Simulation summary

Formula & Space group & Case & Method & Remark & Result \\
\hline
aqueous cleavage of the Ge-Ge bond of GeH2-Ge on an edge of a ten-atom cage cut from germanium and capped with H, as on a (100) face (a cluster model of germanium) by F⁻ & - & 3 further explicit waters, etchant at 1 mol/L, direct path with no adduct & r²SCAN-D4/SMD//B3LYP-D4 & this method missed its lab check; ωB97M-V's barriers for Ge and SiGe are far above those from measured etch rates & Gibbs energy barrier at 25 °C (largest rise from the reactants or any minimum reached first) 142.2 kJ/mol; log10 of the Eyring rate per bond in s⁻¹ (25 °C, 1 mol/L of etchant) -12.1 \\
beta-Si3N4 & - & Si-site B complexed with a Si-on-N antisite defect (BSi–SiN), on the N site with 3 Si neighbours at a mean 1.73 Å, net spin 0 μB at charge 0 and 1 μB at charge -1 & DFT (r2SCAN) & the same atoms are lower as another defect; one charge is never the lowest (negative U) & mass-weighted displacement ΔQ between the charge states (0/-1) 3.02 amu^½ Å; largest displacement of an atom between the charge states (0/-1) 0.45 Å \\
4H-SiC & P6_3mc & Si-site W (WSi), 4H polytype, quasi-cubic (k) Si site, charge +1, 1 unpaired electron & DFT (PBEsol) & its small supercell probably lowers the symmetry; rough, as its electronic state depends on the k-points; the force constants are rough; sensitive to a small gap between the defect's levels & stretching force constant between W and C (the 2 nearest C) 16.7 eV/Å²; stretching force constant between W and C (the 3rd nearest C) 15.2 eV/Å²; stretching force constant between W and C (the 4th nearest C) 14.3 eV/Å² \\
H atom transfer from adsorbed Mo(OH)Cl4 to the Si-terminated Mo5Si3(110) surface, leaving MoOCl4* & - & - & harmonic transition-state theory on r²SCAN+rVV10//rev-vdW-DF2 & the same calculation in rev-vdW-DF2 missed its lab check on barriers & log10 of the forward rate constant in s⁻¹ (200 °C) 5.0; log10 of the forward rate constant in s⁻¹ (300 °C) 6.4; log10 of the forward rate constant in s⁻¹ (400 °C) 7.4; log10 of the backward rate constant in s⁻¹ (300 °C, per site at unit coverages) 4.6 \\
silylation channel of the gas-phase CuI + SiHCl3 reaction leading to Cu(SiCl3) + HI & - & - & transition-state theory with Eckart tunneling on ωB97M-V//ωB97X-D3(BJ) & not checked against measurements & log10 of the reaction probability per collision (100 °C, high-pressure limit) -16.1; log10 of the reaction probability per collision (200 °C, high-pressure limit) -13.5; log10 of the reaction probability per collision (300 °C, high-pressure limit) -11.8; log10 of the reaction probability per collision (400 °C, high-pressure limit) -10.6 \\
sapphire (Al2O3) & - & Al-site Hf complexed with Al-site Y (HfAl–YAl), charge -1, atom: Y with 6 O at 2.08 to 2.36 Å, part of the defect & HSE06 ΔSCF on r²SCAN geometries & such values missed their lab check, which had only other elements & core-level Y 3d binding-energy shift (relative to Y on Al's site at charge 0) -1.85 eV \\
clean NiAl(110) surface & - & ordered monolayer of C6H6O (R-OH → RO* + ½ H2, R = phenyl), 3.46 molecules per nm², 2 per cell & rev-vdW-DF2 & - & mean number of bonds to the surface 2 per molecule; mean bond length from the molecule's O to the surface's Al 1.96 Å \\
wurtzite ZnO & - & O-site N complexed with a missing O atom (NO–VO), charge +2, Cs symmetry, local vibrational mode: the only one & HSE06 at r²SCAN's lattice & its lab check passed, but had no case like this & harmonic wavenumber 662 cm-1 \\
amorphous oxide with a metal composition of In:Ga:Zn = 2:1:3 & - & In atom (bonded to 5 O; 3.39 Å from the defect) at an O vacancy with one H 2.2 Å away (charge -1; as H on metal; the missing O was bonded to 1 Ga and 2 Zn; the metals nearest to the vacant site are In at 1.6 Å, In at 1.8 Å, Ga at 2.5 Å, Zn at 2.6 Å and Zn at 3.2 Å) & DFT (r2SCAN) & not checked against measurements; a learned potential made the glass; the structure isn't a minimum in HSE06; metals trap two of the electrons, and in HSE06 such forms are almost never as stable as charge +1; includes a lasting rearrangement of the glass; without the cell's charged background, about 0.2 eV higher per unit of positive charge; with the core hole its sign may differ & initial-state In 1s binding-energy shift (relative to its element's mean in the defect-free film) -0.10 eV; initial-state In 1s binding-energy shift (relative to the same atom without the defect) 0.00 eV \\
Nb_Ta in a-TaB2 & - & mean over sites & DFT (r2SCAN) & not checked against measurements; a learned potential made the glass; sites were chosen for an easy hop of the host's atom & binding energy to a neighbouring Ta vacancy (positive if they attract) 0.01 eV; barrier to hop into a neighbouring Ta vacancy 1.79 eV; activation energy of the vacancy hop relative to Ta's own (barrier difference less binding) -0.12 eV \\
diamond (Fd-3m) with Al on 3.12% of the C sites (5.5×10²¹ cm⁻³) & - & periodic array of neutral dopants, at the undoped r2SCAN lattice, no spin-orbit coupling & TASK on r²SCAN geometries & not checked against measurements & Fermi level below the valence band edge (undoped host with as many holes in jellium) 0.918 eV \\
MgO & Fm-3m & Mg-site B complexed with Mg-site Ti (BMg–TiMg), charge -1, spin 1, about Cs symmetry, nucleus: O with 4 Mg at 1.89 to 2.09 Å and 1 Ti at 2.08 Å, 2.08 Å from the atom with the most spin & DD-PBE0 on HSE06 geometries & - & isotropic ¹⁷O hyperfine coupling a 13.2 MHz; axial ¹⁷O hyperfine coupling b (A∥ = a + 2b) 1.59 MHz; quadrupole coupling eQVzz/h of ¹⁷O 3.75 MHz; net spin on the atom (in its Voronoi cell) -0.007 electrons \\